Calculated properties

boron at the Σ3 (112)[1-10] symmetric tilt grain boundary in fcc iridium, most energetically favourable site, 1 impurity atom per 0.72 nm² by r2SCAN => shortest B-Ir distance from the solute 2.08 Å, Bader charge of the B solute 0.36 e, Voronoi volume of the B solute 9.8 Å³